DFT results

crystal  symmetry  theory  electrical resistivity at 300 K [μΩ-cm]
Pt2HgCd  I4/mmm  DFT-r2SCAN  4.7
Heusler DyCu2In  -  DFT-r2SCAN  16.5
Ni2Be2P  P3m1  DFT-r2SCAN  8.5
HoAlB4  Cmmm  DFT-r2SCAN  10.9